{"compound": "beta-Si3N4 (10-10) (clean surface)", "system": "Al atom (in CH3Al; bonded to C, and to 3 N of the surface) of reacted AlMe3 (split into CH3Al (on N) and 2 × CH3 (on Si)), surface coverage 0.76 nm⁻²", "method": "r2SCAN+rVV10", "remark": "other products may be lower", "interatomic distance between bonded Al and C atoms [Å]": 1.93, "minimum adsorbate–substrate bond length d(Al–N) [Å]": 1.84, "longest Al–N(surf) bond length [Å]": 2.20, "vertical offset Δz from the highest non-H atom of the pre-adsorption surface [Å]": 1.1}
{"compound": "clean GaN(10-10) surface", "system": "Al atom (bonded to 2 C, and to N of the surface) of intact adsorbed AlMe3, surface coverage 1.01 nm⁻²", "method": "r2SCAN+rVV10", "remark": "partly dissociated, with a bond stretched by over 18%; at best metastable, as a reacted form is lower", "interatomic distance between bonded Al and C atoms [Å]": 1.95, "distance from adsorbate Al to the bonded surface N atom [Å]": 1.89, "vertical offset Δz from the highest non-H atom of the pre-adsorption surface [Å]": 2.0}